First-principles data

We ran PBEsol on an In dopant on a Cd site (next to 4 S) in CdZn2S2Se (space group Cm) (sublattice concentration 1/6) and found that its computed widest gap near the Fermi level is 0.885 eV and its computed gap between filled and empty levels is 0.000 eV. We ran r²SCAN on an In dopant on a Ga site in GaAl3P3Sb (space group P3m1) (sublattice concentration 1/4) and found that its lattice constant a is 3.998 Å, its lattice constant c is 13.20 Å, its mean distance from the doped site to its 4 nearest neighbours is 2.542 Å and its change in volume per atom is 1.459 %.